Simulation summary

formula & symmetry & method & result \\
\hline
Re$_2$BaO$_8$ & P$\bar{3}$m1 & r2SCAN+rVV10 & electron mass (in the ab plane) 1.5 m_e; electron mass (along c) 2.2 m_e \\
NpLiCl$_6$ & C2/m & r2SCAN+rVV10 & electron mass (at 3° from c) 6.2 m_e; electron mass (along b) 46 m_e \\
Tb2OS2 & P21/c & DFT-r2SCAN & electron mass (along b) 1.3 m_e; electron mass (at 10° from c) 2.2 m_e; electron mass (at 10° from the normal to the bc plane) 13 m_e \\
ZrMnRbF$_7$ & Cmcm & r2SCAN+U & electron mass (along b) 11 m_e; electron mass (along c) 18 m_e; electron mass (along a) 26 m_e \\